First-principles data

Compound; Symmetry; Functional; Formation energy [eV/atom]
Y2MgSn2; P4/mbm; r2SCAN; -0.73
CaSbO2I; Cmcm; r2SCAN; -2.02
RaAcI5; P21/m; r2SCAN+rVV10; -1.86
DyGa3Te4; P2/m; r2SCAN; -0.72
SnP2S6; R3; vdW-DF3-opt2; -0.30
Ba4Pd5P3; P1; r2SCAN; -0.92
RbGdO2; R-3m; r2SCAN; -2.86
CsCu(OH)2; P21/c; r2SCAN+rVV10; -1.11